Simulation summary

wurtzite GaN in P63mc, Pd on Ga's site, charge 0, spin 3/2, about C3v symmetry, nucleus: Ga with 4 N at 1.93 to 1.95 Å, 3.2 Å from the atom with the most spin, mean of 3 alike
functional: DD-PBE0 on HSE06 geometries
remark: the sign means little, as η is near 1
⁶⁹Ga quadrupole coupling constant: 4.46 MHz

β-Ga2O3 in C2/m, Ca on Ga's site next to Li on Ga's site, charge -2, spin 1/2, on the Ga site with 4 O at a mean 1.84 Å and the Ga site with 6 O at a mean 2.00 Å, about C1 symmetry, nucleus: Ga with 6 O at 1.93 to 2.03 Å, 1.93 Å from the atom with the most spin
functional: DD-PBE0 on HSE06 geometries
⁶⁹Ga quadrupole coupling constant: 9.70 MHz
site spin magnetisation (Voronoi-cell integration): -0.006 electrons